Calculated properties

gaseous ZnMe2(OMe2)⁺, doublet, cation of: (dimethyl ether)dimethylzinc
functional: ωB97X-D3(BJ)
shortest central atom–ligand distance d(Zn–C): 1.972 Å
maximum Zn–C distance (central atom to ligand): 2.156 Å
Zn–O distance: 1.976 Å
angle subtended at Zn by two C atoms: 107 °
smallest angle between Zn–C and Zn–O bonds at the same Zn atom: 111 °
largest angle subtended at Zn by C and O: 142 °

gaseous ZnEtPh⁺, doublet, cation of: ethyl(phenyl)zinc
functional: ωB97X-D3(BJ)
shortest central atom–ligand distance d(Zn–C): 1.939 Å
maximum Zn–C distance (central atom to ligand): 2.143 Å
angle subtended at Zn by two C atoms: 179 °